Computed values

SrAuZnSi2 (space group F222, no. 22) was studied in r2SCAN+rVV10+SOC, where its density of states within about 0.4 eV of the Fermi level equals 0.223 states/eV per atom. Within DFT (PBEsol), MgLaPd2Si (space group I-4m2, no. 119) is found to have a theoretical band gap of 0.00 eV.